{"formula": "monoclinic LiLa4CoO8", "sg": "C2/m", "xc": "r2SCAN+U", "formation enthalpy [eV atom⁻¹]": -3.16}
{"formula": "monoclinic GaSe5SCl3", "sg": "Cm", "xc": "rev-vdW-DF2", "formation enthalpy [eV atom⁻¹]": -0.40}
{"formula": "orthorhombic Sc2NiPtP2", "sg": "Pmn21", "xc": "DFT (r2SCAN)", "formation enthalpy [eV atom⁻¹]": -1.30}
{"formula": "trigonal Ca4Mn2As2Se3", "sg": "P-3m1", "xc": "r2SCAN+rVV10", "formation enthalpy [eV atom⁻¹]": -1.69}
{"formula": "orthorhombic Ta5O8Cl7", "sg": "Cmmm", "xc": "DFT (r2SCAN)", "formation enthalpy [eV atom⁻¹]": -2.42}
{"formula": "hexagonal EuIr2", "sg": "P63/mmc", "xc": "DFT (r2SCAN)", "formation enthalpy [eV atom⁻¹]": -0.57}
{"formula": "tetragonal Ti3W15In2", "sg": "P4/mmm", "case": "spin-unpolarized", "xc": "DFT (r2SCAN)", "formation enthalpy [eV atom⁻¹]": -0.06}
{"formula": "NiAs-type RhBi", "sg": "P63/mmc", "xc": "DFT (r2SCAN)", "formation enthalpy [eV atom⁻¹]": -0.19}
{"formula": "Li3Mn3CN2", "sg": "P4/nmm", "xc": "DFT (r2SCAN)", "formation enthalpy [eV atom⁻¹]": -0.33}
{"formula": "trigonal ZrBrCl", "sg": "P-3m1", "xc": "r2SCAN+rVV10", "formation enthalpy [eV atom⁻¹]": -1.77}
{"formula": "FeCo2", "sg": "I4/mmm", "xc": "DFT (r2SCAN)", "formation enthalpy [eV atom⁻¹]": -0.14}
{"formula": "tetragonal Zr2Co3Sb2", "sg": "P-4m2", "xc": "DFT (r2SCAN)", "formation enthalpy [eV atom⁻¹]": -0.45}
{"formula": "cubic CaSiF6", "sg": "Fm-3m", "xc": "DFT (PBE)", "formation enthalpy [eV atom⁻¹]": -3.48, "expt.": "CaSiF6 (tetragonal): formation enthalpy -2824 kJ/mol (298.15 K)"}
{"formula": "monoclinic Na4NiPdP4", "sg": "C2/m", "xc": "DFT (r2SCAN)", "formation enthalpy [eV atom⁻¹]": -0.54}
{"formula": "cubic LaYNi4", "sg": "F-43m", "xc": "DFT (PBEsol)", "formation enthalpy [eV atom⁻¹]": -0.37}
{"formula": "Na2BaSnS4", "sg": "Fddd", "xc": "DFT (PBE)", "formation enthalpy [eV atom⁻¹]": -1.19}
{"formula": "rhombohedral Gd2ZrPt2", "sg": "R-3", "xc": "DFT (r2SCAN)", "formation enthalpy [eV atom⁻¹]": -1.01}
{"formula": "orthorhombic V3FeB2", "sg": "Pmm2", "xc": "DFT (r2SCAN)", "formation enthalpy [eV atom⁻¹]": -0.60}
{"formula": "KBS2O8", "sg": "P1", "xc": "DFT (r2SCAN)", "formation enthalpy [eV atom⁻¹]": -1.75}
{"formula": "triclinic Be3H4Cl2", "sg": "P1", "xc": "hybrid DFT (HSE06)", "formation enthalpy [eV atom⁻¹]": -0.54}
{"formula": "tetragonal RbMnTe2", "sg": "I-4m2", "xc": "DFT (PBE)", "formation enthalpy [eV atom⁻¹]": -0.45}
{"formula": "tetragonal Ta2Mn2Fe", "sg": "I4/mmm", "xc": "DFT (r2SCAN)", "formation enthalpy [eV atom⁻¹]": 0.00}
{"formula": "monoclinic Na2CrCl4", "sg": "P21/c", "xc": "r2SCAN+rVV10", "formation enthalpy [eV atom⁻¹]": -1.84}
{"formula": "tetragonal Rb4TeBr2", "sg": "I4/mmm", "xc": "DFT (r2SCAN)", "formation enthalpy [eV atom⁻¹]": -1.62}
{"formula": "TiVB3", "sg": "Cmcm", "xc": "DFT (r2SCAN)", "formation enthalpy [eV atom⁻¹]": -1.01}
{"formula": "tetragonal BaGaCl5", "sg": "P4/nbm", "xc": "DFT (PBE)", "formation enthalpy [eV atom⁻¹]": -1.76}
{"formula": "orthorhombic MnPdF4", "sg": "Cmmm", "xc": "hybrid DFT (HSE06)", "formation enthalpy [eV atom⁻¹]": -2.16}
{"formula": "orthorhombic Y13Ni2Al3", "sg": "Immm", "xc": "DFT (r2SCAN)", "formation enthalpy [eV atom⁻¹]": -0.20}
{"formula": "tetragonal KAuI3", "sg": "I4/mmm", "xc": "r2SCAN+rVV10", "formation enthalpy [eV atom⁻¹]": -0.69}
{"formula": "tetragonal K4Ru2OCl10", "sg": "I4/mmm", "xc": "r2SCAN+rVV10", "formation enthalpy [eV atom⁻¹]": -1.61}
{"formula": "NaAcO2", "sg": "I41/amd", "xc": "DFT (r2SCAN)", "formation enthalpy [eV atom⁻¹]": -2.80}
{"formula": "tetragonal NaAgAl2Se4", "sg": "I-4", "xc": "r2SCAN+rVV10", "formation enthalpy [eV atom⁻¹]": -0.95}